Formula  Method  Remark  Result
BN(0001) [P63/mmc] on CaF2(111) [Fm-3m]  r²SCAN+rVV10  -  work of separation 0.28 J/m²; shortest distance across 2.93 Å; interface dipole -0.25 eV
Pm-3m KTaO3(100) on P42/nmc HfO2(001)  r²SCAN+rVV10  -  work of separation 0.45 J/m²; shortest distance across 2.16 Å; interface dipole -2.52 eV
GaN covered by Y0.7Si0.3O1.65  r2SCAN  a learned potential made the glass  insulator density 4.330 g/cm³; insulator's optical permittivity 3.310
ZnO/CdZnO (12.5% Cd) heterojunction (substrate: ZnO(0001))  HSE06+SOC  this method failed a lab check: barrier for holes  hole barrier from the first layer into the second -0.053 eV
film of Ca2Sn(101) [Pnma] on CsAgO(100) [I4/m]  r²SCAN+rVV10 with HSE06 band edges  -  valence offset (film less substrate) 2.90 eV; conduction offset (film less substrate) 0.54 eV
Ba2In2O5(100) [Ima2] contacted by Au(110) [Fm-3m]  r²SCAN+rVV10 with HSE06 band edges  this method failed a lab check: a barrier's change between two metals on one substrate  electron barrier 1.29 eV; hole barrier 0.89 eV
GaN covered by Y0.7Hf0.3O1.2N0.3  r2SCAN  a learned potential made the glass  insulator density 6.178 g/cm³; insulator's optical permittivity 4.308
tetragonal zirconia-type ZrO2(001)/K(110) interface  r²SCAN+rVV10  -  spacing 2.05 Å
HgCdS (68.75% Hg)/HgZnSe (50% Hg) heterojunction (substrate: InP(001))  HSE06+SOC  -  electron barrier from the first layer into the second 0.318 eV; hole barrier from the first layer into the second -0.286 eV; computed first layer's gap 0.813 eV; computed second layer's gap 0.845 eV
Zn/AlGaN2(0001) interface  r²SCAN with HSE06 band edges  this method failed its lab check  electron barrier 1.75 eV; hole barrier 2.43 eV
Rh/ZnTe(110) interface  r2SCAN  -  interface energy 0.92 J/m²
GaN covered by Nd0.7Al0.3O1.5  r²SCAN with hybrid band edges  a learned potential made the glass; 4f levels left out  hole barrier 0.905 eV